Simulation summary

According to r2SCAN+rVV10, a disordered solid solution of Cr0.125Pb0.875S [Fm-3m, No. 225] has a mean atomic volume of 25 Å³/atom.
According to DFT-HSE06, H at an interstitial site in chalcopyrite ZnGeP2 [I-42d, No. 122] has a (+1/−1) transition level above the valence band of 1.33 eV and a (+1/−1) transition level below the conduction band of 0.56 eV.